Simulation summary

tetragonal yttrium platinum silicide Y₂Pt₅Si₂ [P4/mmm]; PBEsol+SOC; theoretical bandgap 0.00 eV
Zr2RuNiBi2 [I-42d]; DFT-PBEsol; theoretical bandgap 0.43 eV
tetragonal bismuthyl bromide [P4/nmm], ε_biax = -3% in the (001) plane; GW (G0W0@PBE); theoretical bandgap 3.52 eV; vs measured: unstrained BiOBr (P4/nmm): band gap 2.77 eV
monoclinic Pt₄Zr₄CN [C2/m]; HSE12s; theoretical bandgap 0.00 eV
trigonal indium gallium telluride In₅Ga₃Te₈ [P3m1]; rev-vdW-DF2 (remark: doubtful: the gap is so narrow that the bands may be crossed or inverted); theoretical bandgap 0.12 eV
Cs2TlCl3 [Immm]; CAM-B3LYP; theoretical bandgap 7.88 eV
trigonal lithium chromium telluride LiCrTe₂ [P-3m1], up-up-down spin configuration; DFT-PBEsol (remark: doubtful: the gap is so narrow that the bands may be crossed or inverted); theoretical bandgap 0.09 eV
monoclinic K₂YAsO₄ [P2/m]; hybrid DFT (HSE06); theoretical bandgap 2.49 eV
monoclinic FePd₄Ni₄ intermetallic [C2/m], ε_biax = +2% in the (100) plane; DFT (r2SCAN); theoretical bandgap 0.00 eV
cubic Nb₆GaBi intermetallic [Pm-3]; DFT-PBEsol; theoretical bandgap 0.00 eV
cubic perovskite strontium titanium oxide, ε_biax = +1.2% in the (111) plane; hybrid DFT (HSE06); theoretical bandgap 3.24 eV; vs measured: unstrained SrTiO3 (Pm-3m): band gap 3.2 eV (bulk)
tetragonal barium copper chromium arsenide BaCuCrAs₂ [I-4m2], magnetic configuration: parallel; DFT (r2SCAN); theoretical bandgap 0.00 eV